First-principles data

[DFT (r2SCAN)] ScNiPt2 (I4/mmm, No. 139): interband imaginary permittivity ε″ at 3 eV = 19, interband imaginary permittivity ε″ at 5 eV = 9.1
[DFT (r2SCAN)] TaRu3 (P6_3/mmc, No. 194): interband imaginary permittivity ε″ at 3 eV = 28, interband imaginary permittivity ε″ at 5 eV = 13
[r2SCAN+rVV10] NiRh3Se8 (C2/m, No. 12): interband imaginary permittivity ε″ at 0.5 eV = 60, interband imaginary permittivity ε″ at 0.75 eV = 42, interband imaginary permittivity ε″ at 1 eV = 32, interband imaginary permittivity ε″ at 1.25 eV = 23, interband imaginary permittivity ε″ at 1.5 eV = 18, interband imaginary permittivity ε″ at 2 eV = 17
[DFT (r2SCAN)] Ca2Pt5Au5 (Pmmm): interband imaginary permittivity ε″ at 0.5 eV = 30, interband imaginary permittivity ε″ at 0.75 eV = 28, interband imaginary permittivity ε″ at 1 eV = 33, interband imaginary permittivity ε″ at 1.25 eV = 40, interband imaginary permittivity ε″ at 1.5 eV = 29, interband imaginary permittivity ε″ at 2 eV = 20
[DFT (r2SCAN)] V2WMo3 (Cmmm, No. 65): interband imaginary permittivity ε″ at 3 eV = 22, interband imaginary permittivity ε″ at 5 eV = 17
[DFT (r2SCAN)] Ba2Au3Sn (Imm2, No. 44): interband imaginary permittivity ε″ at 3 eV = 6.7, interband imaginary permittivity ε″ at 5 eV = 6.6
[DFT (r2SCAN)] FePt6Au (P4/mmm, No. 123): interband imaginary permittivity ε″ at 3 eV = 12, interband imaginary permittivity ε″ at 5 eV = 5.0
[DFT (r2SCAN)] WMnRuAl (F-43m): interband imaginary permittivity ε″ at 0.5 eV = 1.0, interband imaginary permittivity ε″ at 0.75 eV = 2.1, interband imaginary permittivity ε″ at 1 eV = 2.6, interband imaginary permittivity ε″ at 1.25 eV = 5.9, interband imaginary permittivity ε″ at 1.5 eV = 18, interband imaginary permittivity ε″ at 2 eV = 36
[DFT (r2SCAN)] Y3Pd3Al8 (C2/m): interband imaginary permittivity ε″ at 0.5 eV = 61, interband imaginary permittivity ε″ at 0.75 eV = 48, interband imaginary permittivity ε″ at 1 eV = 42, interband imaginary permittivity ε″ at 1.25 eV = 35, interband imaginary permittivity ε″ at 1.5 eV = 28, interband imaginary permittivity ε″ at 2 eV = 21
[DFT (r2SCAN)] white tin (Sn): interband imaginary permittivity ε″ at 0.5 eV = 22, interband imaginary permittivity ε″ at 0.75 eV = 23, interband imaginary permittivity ε″ at 1 eV = 41, interband imaginary permittivity ε″ at 1.25 eV = 77, interband imaginary permittivity ε″ at 1.5 eV = 46, interband imaginary permittivity ε″ at 2 eV = 26
[DFT (r2SCAN)] IrCu2Zn2 (C2/c, No. 15): interband imaginary permittivity ε″ at 0.5 eV = 70, interband imaginary permittivity ε″ at 0.75 eV = 45, interband imaginary permittivity ε″ at 1 eV = 36, interband imaginary permittivity ε″ at 1.25 eV = 34, interband imaginary permittivity ε″ at 1.5 eV = 27, interband imaginary permittivity ε″ at 2 eV = 17
[DFT (r2SCAN)] Sr2GaSi3 (Pmm2, No. 25): interband imaginary permittivity ε″ at 3 eV = 13, interband imaginary permittivity ε″ at 5 eV = 8.0
[DFT (r2SCAN)] CaMnAs2 (P4/nmm, No. 129): interband imaginary permittivity ε″ at 3 eV = 9.0, interband imaginary permittivity ε″ at 5 eV = 9.0
[DFT (r2SCAN)] CaPdGa4 (Pmma): interband imaginary permittivity ε″ at 0.5 eV = 40, interband imaginary permittivity ε″ at 0.75 eV = 27, interband imaginary permittivity ε″ at 1 eV = 33, interband imaginary permittivity ε″ at 1.25 eV = 42, interband imaginary permittivity ε″ at 1.5 eV = 51, interband imaginary permittivity ε″ at 2 eV = 35
[r2SCAN+U] BaYNiO4 (I4mm, No. 107): interband imaginary permittivity ε″ at 0.5 eV = 5.5, interband imaginary permittivity ε″ at 0.75 eV = 4.7, interband imaginary permittivity ε″ at 1 eV = 4.9, interband imaginary permittivity ε″ at 1.25 eV = 5.9, interband imaginary permittivity ε″ at 1.5 eV = 3.9, interband imaginary permittivity ε″ at 2 eV = 1.8
[DFT (r2SCAN)] AgGa5 (P4/mmm): interband imaginary permittivity ε″ at 0.5 eV = 126, interband imaginary permittivity ε″ at 0.75 eV = 85, interband imaginary permittivity ε″ at 1 eV = 75, interband imaginary permittivity ε″ at 1.25 eV = 52, interband imaginary permittivity ε″ at 1.5 eV = 38, interband imaginary permittivity ε″ at 2 eV = 22